First-principles data

We ran harmonic transition-state theory on rev-vdW-DF2 on the splitting of surface-bound Ni(CH₂CHCH₂) into surface-bound Ni(CH₂CHCH) and H on the Al/Ni-terminated (110) face of NiAl already carrying 6.4 Al(CH₃) adsorbates per square nanometer (periodic surface cell of 0.94 square nanometres) (remark: this method missed its lab check on clean surfaces' barriers; the layer rearranges into a higher form than its reference, and a lower one may exist; an adsorbed state may be short-lived) and found that its log10 of the backward rate constant in s⁻¹ (300 °C, per site at unit coverages) is 12.3.